| Formula | Case | Theory | Remark | Energy of mixing from SnO and NiO as such sheets [meV/atom] |
|---|---|---|---|---|
| NiSnO2 | atomically thin sheet | GGA-PBE | doubtful: the cell and its end members may not have kept one structure | -64.73 |
| NiSn3O4 | atomically thin sheet | PET-OMat-S (machine-learned potential) | doubtful: the cell and its end members may not have kept one structure | 2.889 |